Simulation summary

DFT-r2SCAN run on Hf3Zr2In3 in Immm, in the unit cell of Hf3Ti2In3 finished: compression modulus = 140 GPa